Computed values

r²SCAN+rVV10 gives the reaction N(surface) + 1/2 O2(g) → O(surface) + 1/2 N2(g) on initially bare ZrN(100), after replacing 9.5 N per nm² by O (0.84 nm² cell) (remark: not checked against measurements) a coverage-averaged reaction energy, 0 → this coverage of -1.59 eV. HSE06 on r²SCAN geometries predicts that an O atom (bonded to 2 Ga and 1 Zn at 1.84 to 2.10 Å) in amorphous Ga-Zn oxide (Ga:Zn = 5:1) (defect-free, quenched sample 7) (remark: such values missed their lab check; a learned potential made the glass) has a nuclear quadrupole coupling constant C_Q of ¹⁷O of 5.18 MHz. LAK on r²SCAN geometries gives AlP (F-43m) with Se on 6.25% of the P sites (1.5×10²¹ cm⁻³) (periodic array of neutral dopants, at the undoped r2SCAN lattice, no spin-orbit coupling) (remark: not checked against measurements) an impurity scattering potential for electrons (rms matrix element times cell volume) at q = 1.15 Å⁻¹ and 0.00 eV from the conduction band edge of 66 eV Å³. DFT-PBEsol predicts that titanium-doped Hf0.25Zr0.75O2, antipolar orthorhombic phase (Pbca), dopant concentration 3.12% of cation sites (zero stress, one Zr24Hf7TiO64 special quasirandom structure (SQS)) (remark: not checked against measurements) has a shortest pseudocubic lattice parameter of 5.005 angstrom, a pseudocubic lattice parameter bpc, with apc ≤ bpc ≤ cpc of 5.058 angstrom and a maximum pseudocubic lattice parameter of 5.233 angstrom.